Simulation summary

formula	space group	system	functional	remark	calculated band gap [eV]
orthorhombic In<sub>3</sub>As<sub>2</sub>Sb	#36	(110) face, slab thickness = 8.6 Å	HISS+SOC	-	1.71
tetragonal Mg<sub>3</sub>BN<sub>3</sub>	#123	-	HSE06	-	1.35
orthorhombic Al<sub>2</sub>BiSbO<sub>8</sub>	#65	(010) face, slab thickness = 9.8 Å	HSE06	-	2.32
tetragonal Ir<sub>2</sub>Rh	#139	(100) face, slab thickness = 6.7 Å	LDA	-	0.00
MgScPd4Ga2	R-3m	(10-10) surface, 3.8 Å film	HSE06	-	0.00
tetragonal RuPtNi<sub>2</sub>	#119	(100) face, slab thickness = 3.6 Å	HISS	-	0.00
tetragonal BeAg₂SnS₄(100) slab	I-42m	7.9 Å thick film	HISS	-	1.83
Sc3SeTe2	C2/m	-	HSE06	-	0.00
monoclinic In<sub>2</sub>AlSb<sub>3</sub>	#8	(010) face, slab thickness = 11.5 Å	HSE12s+SOC	-	0.00
Zr2PtPdGa2	P-6m2	(11-20) surface, 6.7 Å film	r²SCAN	-	0.00
Sr3Pt	R-3c	-	PBEsol	-	0.00
tetragonal Y<sub>5</sub>AgIn<sub>4</sub>	#123	(110) face, slab thickness = 10.0 Å	BLYP	-	0.00
monoclinic Bi<sub>4</sub>P<sub>4</sub>Te<sub>3</sub>S	#6	-	r²SCAN	-	0.00
tetragonal MoGeSi	#129	(100) face, slab thickness = 8.5 Å	HSE06	-	0.00
tetragonal Cu<sub>5</sub>Zn<sub>2</sub>Ga	#139	-	PBEsol	-	0.00
Ba<sub>5</sub>Sr<sub>2</sub>	-	(11-20) slab, ~10 Å slab cut parallel to {110} of the cubic parent structure, with La occupying the outermost Ba sites	vdW-DF3-opt2	-	0.00
InBP2	R3m	-	HISS	-	0.83
monoclinic Sr<sub>4</sub>O<sub>3</sub>F<sub>2</sub>	#12	-	HSE12	-	5.20
tetragonal RhCu<sub>8</sub>	#139	(110) face, slab thickness = 16.1 Å	r²SCAN	-	0.00
rhombohedral YAlCO	#166	(11-20) face, slab thickness = 3.4 Å	r2SCAN+D3(BJ)-ATM	-	1.43
rhombohedral HfNiSi	#166	(10-11) face, slab thickness = 3.5 Å	r²SCAN	-	0.00
ScMnGe	I4/mmm	(001) surface, 13.4 Å film	LDA	-	0.00
tetragonal Ag<sub>2</sub>CuInSe<sub>4</sub>	#121	(100) face, slab thickness = 3.6 Å	PBEsol	doubtful: the gap is so narrow that the bands may be crossed or inverted	0.14
monoclinic Y<sub>2</sub>PdGe	#11	(100) face, slab thickness = 10.8 Å	PBEsol	-	0.00